hydroxylated monoclinic ZrO2(-111), with 4.5 bridging OH per nm², surface Zr atom (bonded to 6 O, and to N of the adsorbate; 1.5 Å below the adsorbate-free surface's top heavy atom; one of 2 alike) beside the adsorbed product of the step O-H* + Zr(NMe2)4 → O-Zr(NMe2)3* + HNMe2, coverage 0.75 per nm² by PBEsol ΔSCF on r2SCAN+rVV10 geometries (remark: its lab check passed, but had no case like this; the product may have lower forms; less sure for a transition metal in a compound) => ΔE_B(Zr 3d5/2) relative to the substrate line -0.09 eV